Simulation summary

compound	symmetry	system	method	remark	result
HfPd3Te7Se	P3m1	S substitutional on Te (S_Te) (site 2 of 7), 1 in 21	HSE06 hybrid DFT	doubtful: it includes the strain energy of another functional's geometry	substitutional energy 0.44 eV
Pd-Ag-Sn compound Pd5AgSn3	P63/mcm	(10-10) facet, 13.7 Å film	r2SCAN+rVV10	doubtful	density of states within about 0.2 eV of the Fermi energy 0.371 states/eV per atom
Mg-La-Al compound MgLa2Al	P4/mmm	(110) facet, 5.3 Å film	r2SCAN meta-GGA	-	density of states within about 0.2 eV of the Fermi energy 0.878 states/eV per atom
Ta-Nb compound Ta11Nb	Cmmm	-	DFT (PBEsol)	-	average volume per atom 17.7 Å³/atom